At the N12-SX level, SnZnGe₂O₆ (R3) (remark: doubtful: the result may have an error that comes from the set-up or the analysis) shows a threshold energy for strong absorption (10 per micrometer) of 4.526 eV.

According to r2SCAN, BaSrLaTaO6 (Cm) has a threshold energy for strong absorption (10 per micrometer) of 4.941 eV, a spectral reflectance at 589 nm of 12.97 %, a refractive index at 589 nm of 2.125, an optical constant k at λ = 589 nm of 0.000, a refractive index at 193 nm of 2.414 and an optical constant k at λ = 193 nm of 1.011.

According to r2SCAN, RbKCdO2 (I4mm) (-3% biaxial strain in the (001) plane) has a threshold energy for strong absorption (10 per micrometer) of 3.163 eV, a spectral reflectance at 589 nm of 11.66 %, a refractive index at 589 nm of 2.037, an optical constant k at λ = 589 nm of 0.005, a refractive index at 193 nm of 1.224 and an optical constant k at λ = 193 nm of 0.539.

At the PBEsol level, InGa₆P₄Sb₃ (Cm) (+0.5% uniaxial strain along [010]) shows a threshold energy for strong absorption (10 per micrometer) of 1.647 eV, a spectral reflectance at 589 nm of 43.99 %, a refractive index at 589 nm of 4.531, an optical constant k at λ = 589 nm of 1.328, a refractive index at 193 nm of 0.882 and an optical constant k at λ = 193 nm of 2.474.

At the PBEsol level, KAlSiO₄ (I4̄) (-0.5% biaxial strain in the (001) plane) shows a threshold energy for strong absorption (10 per micrometer) of 6.648 eV, a spectral reflectance at 589 nm of 5.158 %, a refractive index at 589 nm of 1.588, an optical constant k at λ = 589 nm of 0.000, a refractive index at 193 nm of 1.895 and an optical constant k at λ = 193 nm of 0.116. In experiments on unstrained KAlSiO4 (kaliophilite), the refractive index is 1.532 (at 589 nm).

According to r2SCAN, MgTe (Fm-3m) has a threshold energy for strong absorption (10 per micrometer) of 3.008 eV, a spectral reflectance at 589 nm of 26.12 %, a refractive index at 589 nm of 3.091, an optical constant k at λ = 589 nm of 0.000, a refractive index at 193 nm of 1.704 and an optical constant k at λ = 193 nm of 2.777.

According to PBEsol, GeCO₄ (I4̄) has a threshold energy for strong absorption (10 per micrometer) of 5.374 eV, a spectral reflectance at 589 nm of 8.953 %, a refractive index at 589 nm of 1.854, an optical constant k at λ = 589 nm of 0.000, a frequency of the lowest Γ-point optical mode (negative values denote imaginary frequencies) of 196.7 cm⁻¹ and an average ε∞ of 3.110.

At the HSE06 level, V2MoO8 (Cmm2) shows a threshold energy for strong absorption (10 per micrometer) of 3.486 eV, a spectral reflectance at 589 nm of 19.05 %, a refractive index at 589 nm of 2.549, an optical constant k at λ = 589 nm of 0.000, a refractive index at 193 nm of 1.736 and an optical constant k at λ = 193 nm of 1.324.

At the PBEsol level, La₃O₄At (P4/mmm) shows a threshold energy for strong absorption (10 per micrometer) of 3.849 eV, a spectral reflectance at 589 nm of 17.98 %, a refractive index at 589 nm of 2.472, an optical constant k at λ = 589 nm of 0.000, a refractive index at 193 nm of 1.957 and an optical constant k at λ = 193 nm of 1.399.

According to HSE06, LuSbO₄ (I4₁/amd) has a threshold energy for strong absorption (10 per micrometer) of 5.077 eV, a spectral reflectance at 589 nm of 9.214 %, a refractive index at 589 nm of 1.872, an optical constant k at λ = 589 nm of 0.000, a refractive index at 193 nm of 2.165 and an optical constant k at λ = 193 nm of 0.554.

At the rev-vdW-DF2 level, AuS2Cl (C2221) shows a threshold energy for strong absorption (10 per micrometer) of 1.299 eV, a spectral reflectance at 589 nm of 48.87 %, a refractive index at 589 nm of 2.698, an optical constant k at λ = 589 nm of 2.726, a refractive index at 193 nm of 1.997 and an optical constant k at λ = 193 nm of 1.391.

According to HSE06, BAl2N2As (P3m1) has a threshold energy for strong absorption (10 per micrometer) of 4.176 eV, a spectral reflectance at 589 nm of 18.88 %, a refractive index at 589 nm of 2.537, an optical constant k at λ = 589 nm of 0.010, a refractive index at 193 nm of 2.707 and an optical constant k at λ = 193 nm of 1.352.

According to PBEsol, tetragonal perovskite strontium stannate (-3.6% uniaxial strain along [110]) has a threshold energy for strong absorption (10 per micrometer) of 3.479 eV, a spectral reflectance at 589 nm of 14.76 %, a refractive index at 589 nm of 2.248, an optical constant k at λ = 589 nm of 0.005, a refractive index at 193 nm of 2.528 and an optical constant k at λ = 193 nm of 0.771.

According to HSE06, BeMg₂SeTe₂ (Imm2) (+1.2% biaxial strain in the (010) plane) has a threshold energy for strong absorption (10 per micrometer) of 4.268 eV, a spectral reflectance at 589 nm of 17.34 %, a refractive index at 589 nm of 2.427, an optical constant k at λ = 589 nm of 0.000, a refractive index at 193 nm of 2.347 and an optical constant k at λ = 193 nm of 2.347.

At the r2SCAN level, stannite Cu2CdGeSe4 (I-42m) shows a threshold energy for strong absorption (10 per micrometer) of 1.312 eV, a spectral reflectance at 589 nm of 25.33 %, a refractive index at 589 nm of 2.690, an optical constant k at λ = 589 nm of 0.891, a refractive index at 193 nm of 2.114 and an optical constant k at λ = 193 nm of 1.762.

At the r2SCAN level, beta-SrGeP₂O₈ (-1.2% biaxial strain in the (001) plane) shows a threshold energy for strong absorption (10 per micrometer) of 6.592 eV, a spectral reflectance at 589 nm of 6.643 %, a refractive index at 589 nm of 1.694, an optical constant k at λ = 589 nm of 0.000, a refractive index at 193 nm of 2.003 and an optical constant k at λ = 193 nm of 0.065.

At the DD-r2SCANH level, Mg₈SnSi₃O₁₆ (Pm) shows a threshold energy for strong absorption (10 per micrometer) of 7.584 eV, a spectral reflectance at 589 nm of 5.059 %, a refractive index at 589 nm of 1.580, an optical constant k at λ = 589 nm of 0.000, a refractive index at 193 nm of 1.715 and an optical constant k at λ = 193 nm of 0.000.

At the r2SCAN level, Ag₂ZnSnSTe₃ (Cm) (remark: doubtful: so small a gap may close between the k-points) shows a threshold energy for strong absorption (10 per micrometer) of 1.521 eV, a spectral reflectance at 589 nm of 26.86 %, a refractive index at 589 nm of 2.958, an optical constant k at λ = 589 nm of 0.715, a refractive index at 193 nm of 1.660 and an optical constant k at λ = 193 nm of 2.049.

At the r2SCAN0 level, SnGe₃Se₃Te (Amm2) (+2% biaxial strain in the (100) plane) shows a threshold energy for strong absorption (10 per micrometer) of 1.566 eV, a spectral reflectance at 589 nm of 59.97 %, a refractive index at 589 nm of 6.822, an optical constant k at λ = 589 nm of 2.645, a refractive index at 193 nm of 1.069 and an optical constant k at λ = 193 nm of 2.144.

According to r2SCAN, Y₂S₂Te (I4/mmm) (on the lattice of Bi2S2Te) has a threshold energy for strong absorption (10 per micrometer) of 2.257 eV, a spectral reflectance at 589 nm of 29.91 %, a refractive index at 589 nm of 3.366, an optical constant k at λ = 589 nm of 0.384, a refractive index at 193 nm of 1.764 and an optical constant k at λ = 193 nm of 1.314.

At the DD-PBE0 level, LuNbO4 (I41/amd) shows a threshold energy for strong absorption (10 per micrometer) of 7.173 eV, a spectral reflectance at 589 nm of 10.23 %, a refractive index at 589 nm of 1.940, an optical constant k at λ = 589 nm of 0.000, a refractive index at 193 nm of 2.393 and an optical constant k at λ = 193 nm of 0.000.

At the r2SCAN level, Al₄CO₄ (aluminum tetraoxycarbide) (Cmc2₁) (-1% uniaxial strain along [100]) shows a threshold energy for strong absorption (10 per micrometer) of 5.689 eV, a spectral reflectance at 589 nm of 8.286 %, a refractive index at 589 nm of 1.808, an optical constant k at λ = 589 nm of 0.000, a refractive index at 193 nm of 2.285 and an optical constant k at λ = 193 nm of 0.382. When unstrained Al4CO4 (orthorhombic) is measured, the refractive index is 2.01 (at 589 nm, greatest principal value).

According to r2SCAN, Mg₃ZnSTe₃ (R3m) has a threshold energy for strong absorption (10 per micrometer) of 3.401 eV, a spectral reflectance at 589 nm of 20.14 %, a refractive index at 589 nm of 2.627, an optical constant k at λ = 589 nm of 0.053, a refractive index at 193 nm of 2.098 and an optical constant k at λ = 193 nm of 1.977.

At the PBEsol level, Ca₂NbBiO₆ (R3) shows a threshold energy for strong absorption (10 per micrometer) of 2.907 eV, a spectral reflectance at 589 nm of 19.51 %, a refractive index at 589 nm of 2.582, an optical constant k at λ = 589 nm of 0.000, a refractive index at 193 nm of 1.875 and an optical constant k at λ = 193 nm of 1.492.